DFT results

- Ca2Cu2Zn (space group Immm, No. 71): r²SCAN density of states within about 0.2 eV of the Fermi level 0.572 states/eV per atom
- In3Al2Sb3As2 (space group Cm), +2% biaxial strain in the (001) plane: HSE06 longest distance from In to its first shell of neighbours 2.852 Å, strain normal to the (001) plane -1.612 %
- Mg3RuPd2InGa2 (space group Amm2, No. 38): r2SCAN+rVV10+SOC formation energy -0.4 eV/atom
- La2CoNiC (space group P4/mmm): r2SCAN+rVV10 volume 20 Å³/atom